Computed values

HSE06@PBE predicts that trigonal Al3P2As [P3m1] (biaxially strained by +1.5% in the (10-10) plane) has a computed band gap of 1.86 eV.